| compound | space group | system | theory | site spin magnetisation (Voronoi-cell integration) [electrons] |
|---|---|---|---|---|
| monoclinic O2Zr | P2_1/c | nearest-neighbor Al_Zr–Cl_O pair, charge -1, spin 1/2, on the O site with 3 Zr at a mean 2.09 Å, about C1 symmetry, nucleus: Zr with 6 O at 2.11 to 2.29 Å and 1 Cl at 2.52 Å, with the most spin | PBEsol on HSE06 geometries | 0.265 |